Calculated properties

When interstitial C near the SiO2/4H-SiC interfaces on both polar faces (6.1 Å into the 4H-SiC from interface 2 (4H-SiC C face (000-1) against SiO2), q=+2 bonding 1 C + 2 Si, q=-2 bonding 4 Si) is calculated with TASK (remark: one site in one model; a lower state of another sort isn't counted; the defect moves or rebonds away from this site; its depth differs with its charge; the same calculation in HSE06 missed its lab check), the -1/-2 CTL referenced to the 4H-SiC VBM is 2.31 eV.

We ran r²SCAN on the Si–F complex (Si_Ge–F_i) in Ge (at the measured lattice, charge -1, C3v symmetry, local vibrational mode: the 2nd highest of 2, 2-fold degenerate) (remark: the cell may be too small; may depend on the cell's size and k-points) and found that its Δω_harm (²⁸Si→³⁰Si at defect Si) is -11.2 cm^-1.

We ran r²SCAN+rVV10 on anion-substituted WZ ZnO ([Se] = 4.17% of anions) (mechanically free, Zn48O46Se2 cell, lowest of the unconstrained pathways found for reversing the polarization of 48 formula units) and found that its cell volume per cation at the saddle point is 24.66 Å³, its c/a at the transition state is 1.626 and its computed Eg (at the transition state) is 1.12 eV.

We ran HSE06 on N_O defect near the interface between amorphous Al2O3 and the amorphous InGaZnO4 beneath it (within a-Al2O3, 5.2 Å beyond interface 2, first shell of 3 Al) (remark: one site in one model; this method missed its lab check; includes rebonding) and found that its vertical transition level relative to the a-InGaZnO4 valence band maximum, q = -1 → 0 is 0.40 eV, its E_relax after vertical transition (-1 → 0) is 2.20 eV and its mass-weighted displacement ΔQ between charge states 0 and -1 is 7.5 amu^½ Å.

When random substitution of nickel by molybdenum in NiSi (space group Pnma) (Ni-site fraction 24%, overall site fraction 12.0/100) is calculated with PBEsol (remark: a cell changed shape, which a film might not allow), the root mean square deviation (RMSD) of atomic positions from the lattice sites is 0.17 Å and the ε_max, largest principal strain against the volume-matched perfect crystal, in any cell, ±2 pp is 9.3 %.

When the step Cu(acac)2* → Cu(CH3C(O)CHC(CH2)O)(acac)* + H* on an Al-terminated θ-CuAl2(001) slab carrying 1.6 preadsorbed CH3CH(CH2)CH3 per nm² (1.83 nm² cell, acac: acetylacetonate) is calculated with harmonic transition-state theory on rev-vdW-DF2 (remark: this method missed its lab check on clean surfaces' barriers; the surface itself rearranges; a bond is so stretched that an adsorbate may be little more than its pieces; the layer rearranges into a lower form than its reference; an adsorbed state may be short-lived; it may split as it lands; counts from the reactant's rearranged layer; may be too fast, as any rise to the separated fragments isn't counted), the log10(kf/s⁻¹) at 200 °C is 3.0, the log10(kf/s⁻¹) at 300 °C is 4.6 and the log10(kf/s⁻¹) at 400 °C is 5.7.

We ran r²SCAN with a full core hole on an O atom (neighbours Ga at 1.82 Å (which has 4 O), In at 2.08 Å (4 O), In at 2.17 Å (5 O); 2.42 Å from the defect) at an O vacancy (charge +2; the missing O was bonded to 3 In and 1 Ga; nearest metals Ga at 2.2 Å, In at 2.3 Å, In at 2.8 Å and Ga at 3.9 Å) in In-Ga-Zn oxide (amorphous, 10:1:1 metal atomic ratio) (1 eV broadening applied, energy calibrant: measured ZnO peak) (remark: such values missed their lab check; a learned potential made the glass; includes a lasting rearrangement of the glass) and found that its oxygen K-edge XAS onset (0.25 Mb cross-section threshold) is 531.75 eV, its center of gravity of the O K-edge absorption from 528 to 548 eV is 538.30 eV, its oxygen K-edge absorption peak energy (1st of 2 peaks) is 534.1 eV and its energy position of oxygen K-edge XANES peak 2 of 2 is 536.1 eV.

We ran PBE0-D3(BJ)//ωB97X-D3(BJ) on the gas-phase dissociative ionization e⁻ + Pt(CO)3(PMe3) → Pt(CO)3 + PMe3⁺ + 2 e⁻ (remark: not checked against measurements) and found that its thermodynamic threshold energy at 0 K is 8.92 eV.

We ran collision-limit rate theory on ωB97M-V//ωB97X-D3(BJ) on the gas-phase protolysis TiH2CpCl + H2 → TiH3Cp + HCl (remark: this method missed its lab check on rates; no saddle was found, and the real rate may be far lower) and found that its upper limit to log₁₀ k at 100 °C (high-pressure limit, k in cm³ molecule⁻¹ s⁻¹) is -35.6, its upper limit to log₁₀ k at 200 °C (high-pressure limit, k in cm³ molecule⁻¹ s⁻¹) is -29.7, its upper limit to log₁₀ k at 300 °C (high-pressure limit, k in cm³ molecule⁻¹ s⁻¹) is -25.8 and its upper limit to log₁₀ k at 400 °C (high-pressure limit, k in cm³ molecule⁻¹ s⁻¹) is -23.1.

We ran r²SCAN+rVV10 on the band of the C-O stretch of O bonded to C and two Mo (the highest in wavenumber of 3 such; one mode per cell) at the reacting site after the step Ru(dmbd)(CO)3 → Ru(dmbd)(CO)2* + CO* (dmbd = 2,3-dimethylbutadiene) on clean Mo(110) (1.1 nm² surface cell) (remark: such values missed their lab check in r2SCAN+rVV10; the product may have lower forms) and found that its harmonic frequency ω is 1343 cm^-1 and its harmonic frequency of the deuterated isotopologue (D replacing H) is 1343 cm^-1.

We ran PBEsol on the cobalt impurity atom on the (100) facet of Cu (space group Fm-3m) (substitutional Co on a top-layer Cu site at the step foot of unreconstructed vicinal (9 -1 1), 11.4 Å wide terraces, one Co every 7.6 Å along the [011] step direction) and found that its Co magnetic moment is 1.4 μ_B.

When As on Si's site next to Si on C's site in 4H-SiC (space group P63mc) (in its lowest form at each charge) is calculated with DD-r²SCAN (remark: not checked against measurements), the V_rel (q = -1, EF = VBM) is 20.5 Å³, the relaxation volume ΔV_rel of the -1 charge state, Fermi energy at the conduction band edge is 20.1 Å³, the rate of change of the formation energy with equibiaxial tensile strain in (001), charge -1, Fermi level at the top of the valence band is -440 meV/%, the lowest slope of formation energy vs. tensile strain among defect orientations, uniaxial stress along [100], charge -1, Fermi level at the valence band maximum is -254 meV/% and the maximum strain derivative of the defect formation energy over orientations, uniaxial tension along [100], charge state -1, Fermi level at the VBM is -136 meV/%.